Simulation summary

WC gives Rb2TaBr6 in Fm-3m, No. 225 (remark: without LO-TO splitting) a top optical phonon of 215 cm⁻¹.